orthorhombic TlNi2Y (space group Pmma) by r2SCAN -> C_abs/V of a small sphere in water (400–700 nm) 17 μm²/μm³, C_abs/V of a small sphere in water (700–1350 nm) 5.1 μm²/μm³
triclinic C14H13AgBF4N5 (space group P-1) by r²SCAN+rVV10 -> mdh* 10 mₑ, hole effective density of states (Nv) at 300 K 8e+20 per cm³, valence-band separation Ev1 − Ev2 0.24 eV
orthorhombic CrFeMg14O16 (space group Pmmm) by r²SCAN+U -> 3d-projected electron count per Fe site in the occupied bands 6.2, occupied Fe 3d band centre relative to the VBM -4.98 eV, 3d-projected electron count per Cr site in the occupied bands 4.5, occupied Cr 3d band centre relative to the VBM -2.69 eV, 2p-projected electron count per O site in the occupied bands 5.5, occupied O 2p band centre relative to the VBM -5.68 eV
NaCdBi (space group P63mc) by r²SCAN+rVV10 -> imaginary dielectric function ε2 (interband only) at 3 eV 16, imaginary dielectric function ε2 (interband only) at 5 eV 6.1
monoclinic RuK2Cl6 (space group C2/m) by r²SCAN+rVV10 -> mean Ru spin magnetic moment including the spin polarization it induces 2 Bohr magnetons
monoclinic WF5 (space group C2/c) by HSE06 -> calculated band-gap energy 1.7 eV
tetragonal Pd12MnY3 (space group P4/mmm) by r2SCAN -> maximum spin moment within an atomic sphere 4.21 Bohr magnetons
trigonal Ca10As6O24Se (space group P-3) by r2SCAN -> 4p-projected electron count per Se site in the occupied bands 5.4, occupied Se 4p band centre relative to the VBM -0.19 eV
orthorhombic TiSc3 (space group Imm2) by r2SCAN -> elastic tensor component C44 34.7 GPa, elastic tensor component C55 26.2 GPa, elastic tensor component C66 36.2 GPa
monoclinic KRb3Cs2Cl6 (space group C2/m) by r²SCAN+rVV10 -> mean atomic volume 36 Å³ per atom
rhombohedral WNb4Se10 (space group R3m) by r²SCAN+rVV10 -> size of the spin moment per niobium atom with spin-orbit interaction included 0.53 Bohr magnetons, net μ_spin (SOC) 3.55 μB per formula unit
Tl4SClF (space group P21/m) by r²SCAN+rVV10 -> abs(CQ) for Cl 3.96 MHz, position of the highest-frequency peak in the chlorine NQR spectrum 1.99 MHz, principal component of the electric field gradient at the fluorine site -1.43 ×10²¹ V/m², η of the EFG at F 0.53
tetragonal Au8Zr (space group I4/mmm) by r2SCAN -> NN Zr–Au separation 2.90 angstrom, distance between nearest gold atoms 2.92 angstrom
monoclinic ZnHgTl2Cl6 (space group C2/m) by r²SCAN+rVV10 -> energy above the convex hull 39 meV atom⁻¹, energy of cohesion 2.65 eV/atom, density 5.71 g cm⁻³, formation enthalpy with spin-orbit coupling -1.112 eV/atom
Zr6GaBi2 (space group P-62m) by r2SCAN -> bare intraband plasma frequency ħω_p 1.85 eV, lowest bare plasma energy over all polarisations 1.31 eV, lowest bulk plasmon energy 16.34 eV, plasmonic quality factor −ε1/ε2 at 633 nm 0.07, absorptance averaged over the solar spectrum in the opaque limit 47 %, light transmittance τv of a 10 nm layer 31 %
orthorhombic Np2ThF11 (space group Ibam) by r²SCAN+U -> volume magnetization μ0M 0.32 T, spin polarisation P(EF) 100 %